MoS2, sheet, -1.6% uniaxial strain in its plane, at right angles to a shortest lattice vector / HSE06@PBE / calculated smallest valence-to-conduction band gap at the same k-point 2.474 eV